{"formula": "Sn5Nb", "sg": "Pmma, orthorhombic", "xc": "r2SCAN", "average net Bader charge per Nb atom [e]": 0.64, "average net Bader charge per Sn atom [e]": -0.13}